Formula & Symmetry & Case & Method & Result \\
\hline
Nb$_2$TiSi$_6$ & C222 & (001) surface, 19.7 Å film & r2SCAN+SOC & density of states within about 0.2 eV of the Fermi level 0.475 states/eV per atom \\
Rh$_2$Ti & Cmmm & (010) surface, 11.8 Å film & r²SCAN & density of states within about 0.2 eV of the Fermi level 0.818 states/eV per atom \\
RuIr4 & I4/m & (110) surface, 8.5 Å film & GGA-PBEsol & density of states within about 0.2 eV of the Fermi level 1.246 states/eV per atom \\
CoIr$_2$Sc$_3$ & P$\bar{3}$m1 & (10$\bar{1}$0) surface, 7.7 Å film & r²SCAN & density of states within about 0.2 eV of the Fermi level 0.525 states/eV per atom; spin polarisation near the Fermi level -8.09 %; largest spin moment on one atom 1.725 μB \\